DFT results

Formula	Symmetry	Theory	Remark	Result
Li₄PH	I4₁/a	PBEsol	-	Debye temperature from elastic constants 470.8 K
β-BaZn₂As₂	I4/mmm	r²SCAN	doubtful	average DOS within approximately ±0.2 eV of the Fermi level 0.024 states/eV per atom